{"formula": "Ni2Pd", "sg": "No. 227", "xc": "r²SCAN", "Vzz(Ni) [×10²¹ V/m²]": 0.66, "EFG asymmetry (Ni)": 0.00, "magnitude of the Ni quadrupole coupling constant [MHz]": 2.57, "highest ν_NQR(Ni) [MHz]": 1.28, "Vzz(Pd) [×10²¹ V/m²]": 0.00}
{"formula": "CaIr4As12", "sg": "Im-3", "xc": "r²SCAN", "Vzz(Ca) [×10²¹ V/m²]": 0.00, "Vzz(As) [×10²¹ V/m²]": -11.0, "EFG asymmetry (As)": 0.45, "magnitude of the As quadrupole coupling constant [MHz]": 82.8, "highest ν_NQR(As) [MHz]": 42.7}
{"formula": "PbAlIrO6", "sg": "P-31c", "xc": "r²SCAN", "Vzz(O) [×10²¹ V/m²]": 8.47, "EFG asymmetry (O)": 0.74, "magnitude of the O quadrupole coupling constant [MHz]": 5.24, "highest ν_NQR(O) [MHz]": 1.45}
{"formula": "Y5Rh4Pd", "sg": "P4/mmm", "xc": "r²SCAN", "Vzz(Pd) [×10²¹ V/m²]": -0.45, "EFG asymmetry (Pd)": 0.00, "magnitude of the Pd quadrupole coupling constant [MHz]": 7.20, "highest ν_NQR(Pd) [MHz]": 2.16}
{"formula": "Ga2Ru3Ti", "sg": "No. 123", "xc": "r²SCAN", "Vzz(Ti) [×10²¹ V/m²]": 0.69, "EFG asymmetry (Ti)": 0.00, "magnitude of the Ti quadrupole coupling constant [MHz]": 4.14, "highest ν_NQR(Ti) [MHz]": 0.886, "Vzz(Ga) [×10²¹ V/m²]": -1.29, "EFG asymmetry (Ga)": 0.00}
{"formula": "Mg2NiSn2", "sg": "No. 12", "xc": "r²SCAN", "Vzz(Ni) [×10²¹ V/m²]": -2.16, "EFG asymmetry (Ni)": 0.05, "magnitude of the Ni quadrupole coupling constant [MHz]": 8.47, "highest ν_NQR(Ni) [MHz]": 4.24}
{"formula": "Pt6CdSn", "sg": "P4/mmm", "xc": "r²SCAN", "Vzz(Cd) [×10²¹ V/m²]": -0.28, "EFG asymmetry (Cd)": 0.00}
{"formula": "NbO6TiY", "sg": "No. 163", "xc": "r²SCAN", "Vzz(Y) [×10²¹ V/m²]": -1.25, "EFG asymmetry (Y)": 0.00, "Vzz(Ti) [×10²¹ V/m²]": 0.71, "EFG asymmetry (Ti)": 0.00, "magnitude of the Ti quadrupole coupling constant [MHz]": 4.23, "highest ν_NQR(Ti) [MHz]": 0.907}
{"formula": "K2Li2SiO4", "sg": "P-1", "xc": "r²SCAN", "Vzz(Si) [×10²¹ V/m²]": -2.05, "EFG asymmetry (Si)": 0.77}
{"formula": "Cs2InNpBr6", "sg": "Pmmn", "xc": "r2SCAN+U", "Vzz(Cs) [×10²¹ V/m²]": -2.30, "EFG asymmetry (Cs)": 0.84, "magnitude of the Cs quadrupole coupling constant [MHz]": 0.191, "highest ν_NQR(Cs) [MHz]": 0.038, "Vzz(In) [×10²¹ V/m²]": 1.50, "EFG asymmetry (In)": 0.68}
{"formula": "lacunar spinel GaS8V4", "sg": "No. 216", "xc": "r²SCAN", "Vzz(Ga) [×10²¹ V/m²]": 0.00, "Vzz(V) [×10²¹ V/m²]": -0.28, "EFG asymmetry (V)": 0.00, "magnitude of the V quadrupole coupling constant [MHz]": 0.352, "highest ν_NQR(V) [MHz]": 0.075}
{"formula": "CuGa12Y3", "sg": "No. 123", "xc": "r²SCAN", "Vzz(Cu) [×10²¹ V/m²]": -0.23, "EFG asymmetry (Cu)": 0.00, "magnitude of the Cu quadrupole coupling constant [MHz]": 1.25, "highest ν_NQR(Cu) [MHz]": 0.625}